When CC(O)O(ads) on Ir(100) is calculated with r2SCAN+rVV10//rev-vdW-DF2 (remark: the same calculation in rev-vdW-DF2 missed its lab check), the formation energy (against CH4(g), H2O(g) and H2(g)) is 3.39 eV.